Calculated properties

* tetragonal SnRh2Sc (P4/mmm): DFT (r2SCAN) lattice constant a 4.322 Å, lattice constant c 3.531 Å, density 9.303 g/cm³, mean distance to the nearest neighbour 2.790 Å, mean distance from Rh to its 8 nearest neighbours 2.790 Å
* orthorhombic CuNi (100) surface (Pnma), 3.5 Å film: HSEsol theoretical band gap 0.00 eV
* SrAuAs (P63/mmc), neutral Cu interstitial, 24-atom cell, from the pure elements: PET-OMat-S+D3(BJ) (machine-learned potential) (remark: doubtful) formation energy 1.76 eV
* Pt3In2Sb (Cmcm), (010) surface, 10.6 Å film: PET-MAD-S 1.6 (machine-learned potential) surface energy 0.98 J/m²
* tetragonal Al3AsSb2 (I-4m2): PET-OMAD-S (machine-learned potential) (remark: without LO-TO splitting) highest zone-center phonon frequency 343 cm⁻¹
* monoclinic AlZn3Pt4 (C2/m): hybrid DFT (HSE06) (remark: doubtful) density of states within about 0.4 eV of the Fermi level 0.141 states/eV per atom
* orthorhombic WLa2N4 (Fddd): MACE-MPA-0+D3(BJ) (machine-learned potential) formation energy -1.32 eV per atom
* trigonal VHf2N3 (10-10) surface (P-3m1), 5.4 Å film: DFT (PBEsol) (remark: doubtful) surface energy 2.53 J/m²
* monoclinic ordered Si0.5Ge0.4Sn0.1 (C2), neutral Sn vacancy defect (Vac_Sn), 40-atom cell: DFT (r2SCAN) mean outward shift of the defect site's first shell of neighbours -0.270 Å, largest shift of a host atom 0.449 Å
* tetragonal ZnAgSrSi2 (100) surface (I-4m2), 8.5 Å film: MACE-MPA-0 (machine-learned potential) surface energy 0.91 J/m²
* Co2Pt4CuAl (Cm), (010) surface, 5.4 Å film: DFT (PBEsol) surface energy 2.13 J/m²
* hexagonal Ir2Cr (P-62m): DFT (PBEsol) formation energy -0.16 eV per atom
* tetragonal Si6C5Ge (P-4m2), neutral Li in an interstitial position (Li_i), 48-atom cell: DFT (PBEsol) largest shift of a host atom 1.716 Å
* tetragonal Ni9TaSb2 (P4/mmm), W substituting for Ta (W_Ta), 1 in 4: DFT (r2SCAN) density of states within about 0.4 eV of the Fermi level 0.692 states/eV per atom
* monoclinic Al4Pt7Ni (Pm): DFT (PBEsol) longitudinal speed of sound in a polycrystal 4.546 km/s, transverse speed of sound in a polycrystal 2.088 km/s, elastic Debye temperature 290.2 K
* orthorhombic Cu3Pd4V (Pmma): GAM density of states within about 0.4 eV of the Fermi level 0.870 states/eV per atom